DFT results

compound; symmetry; theory; magnetic moment [μB per atom]
FeCoSb; I4/m, no. 87; r²SCAN; 1.47